Calculated properties

formula	symmetry	case	functional	remark	result
hydroxylated β-Ga2O3(010), with 5.8 terminal OH and 5.8 bridging OH per nm², after adsorbing 2.9 HF per nm²	-	1.37 nm² cell	r²SCAN+rVV10	from a provisional projection; the starting surface has a lower form	mean H-O ICOHP (added H bonded to 1 O) -9.25 eV; mean H-O bond order ICOBI (added H bonded to 1 O) 0.75
uncharged 180-degree domain wall in monolayer SnGeSe₂ with the SnS structure (Sn and Se below, Ge and Se above)	-	started on a row with a lower metal, two walls per 10 cells	LDA	not checked against measurements; the wall may be at a saddle, and functionals differ widely	wall energy (negative if stripes are preferred) 28.48 meV/Å; wall width (from the steepest gradient between rows) 6.9 Å; peak polar displacement between the walls as a share of the uniform layer's 0.98
ruthenium monosilicide	Pm3̄m	Inᵢ	PBEsol on r²SCAN geometries	not checked against measurements; it pushes an atom of Si off its site	solution energy (against bulk In) 8.09 eV
the reaction CH3OH* → CH2OH* + H* on Rh(111) precovered with 1.9 (MeCp) per nm²	-	1.57 nm² cell	r²SCAN+rVV10//rev-vdW-DF2	the same calculation in rev-vdW-DF2 missed its lab check on clean surfaces' barriers; the slab's lower magnetic state isn't used; it binds differently on the clean surface; the clean surface's cell may differ in width	energy of the transition state less that on the clean surface, both relative to the gas 0.14 eV
4H-silicon carbide	P6₃mc	Ta_Si, 4H polytype, charge 0, spin 1/2, on the quasi-cubic site of Si, about C1 symmetry, nucleus: Si with 4 C at 1.85 to 1.89 Å, 3.15 Å from the atom with the most spin, mean of 2 alike	DD-PBE0 on HSE06 geometries	not fully relaxed; the isotropic part lacks core polarization	isotropic ²⁹Si hyperfine coupling a -57.1 MHz; axial ²⁹Si hyperfine coupling b (A∥ = a + 2b) -2.64 MHz
a shorted capacitor of monoclinic (P21/c) HfO2 (001) between O-ended RuO2(100) electrodes	-	8 cation planes thick, clamped to the polar phase's lattice, twofold axis a along the polar phase's long axis, rutile RuO2 strained to fit the film, single domain	HSE06 band edges on the r²SCAN+rVV10 line-up	this method missed its lab check; an electrode reconstructed; an interface reacted	electron barrier (mean of both interfaces) 3.47 eV; hole barrier (mean of both interfaces) 2.28 eV
amorphous In-Ga-Zn oxide (In:Ga:Zn = 1:1:2)	-	O atom (bonded to 1 In, 1 Ga and 2 Zn at 1.79 to 2.39 Å), defect-free, quenched sample 7	HSE06 on r²SCAN geometries	such values missed their lab check; a learned potential made the glass	quadrupole coupling C_Q of ¹⁷O 3.24 MHz
α-cristobalite SiO2(101) with 4.9 single silanols per nm², after adding 2.5 HCl per nm²	-	one impact of a neutral 50 eV Ar atom, incident along the normal, aimed at a point 0.1 Å from the highest Si atom, on a line that passes 1.16 Å from H 0.5 Å above the top and 0.81 Å from O 0.1 Å below the top, slab at 0 K	r²SCAN molecular dynamics	the slab is thin for this impact; one trajectory, not a mean	kinetic energy of the atoms that stay (at the run's end, after 327 fs) 7.08 eV; gain in potential energy (at the run's end, after 327 fs) 16.57 eV; energy carried off by the damping that stands for the surrounding solid (at the run's end, after 327 fs) 24.52 eV
SiH₂I₂* → SiHI₂* + H* on the Si-terminated tetragonal WSi₂(112) surface with 4.0 N(CH₃)₂/nm² preadsorbed	-	in-plane cell area 1.24 nm²	harmonic transition-state theory on RPBE//rev-vdW-DF2	the barrier may be too low, as DFT didn't follow the whole path; the reactant is unbound in this method, so this means little	log10 of the forward rate constant in s⁻¹ (200 °C) 1.5; log10 of the forward rate constant in s⁻¹ (300 °C) 3.5; log10 of the forward rate constant in s⁻¹ (400 °C) 4.9
gallium(III) nitride	-	Auᵢ, charge +1, atom: Ga with 3 N at 1.87 to 2.05 Å, 1 Au at 2.26 Å and 2 Ga at 2.53 Å, part of the defect	PBEsol ΔSCF on r²SCAN geometries	such values missed their lab check, which had only other elements	core-level Ga 2p binding-energy shift (relative to the perfect crystal) 1.14 eV
oxidation of the SiH₃-H Si-H bond by H₂O₂ in F⁻-containing aqueous solution	-	multi-step oxidation pathway, 3 extra explicit waters, 1 mol L⁻¹ pre-associated etchant	r²SCAN-D4/SMD//B3LYP-D4	this method missed its lab check; the change with temperature is unreliable	log10 of the Eyring rate per bond in s⁻¹ (80 °C, 1 mol/L of preassociated etchant) 0.3
wurtzite Al₀.₆₇Sc₀.₃₃N with substitutional Zn (8.33% of cations) and substitutional O (8.33% of anions)	-	unstressed, one Al₂₈Sc₁₆Zn₄N₄₄O₄ SQS, uniform polarity inversion across the flat-layer hexagonal state	LDA	not checked against measurements	switching barrier 57.8 meV per formula unit; energy of the reversed state relative to the start, with the dopants left in place 17.5 meV per formula unit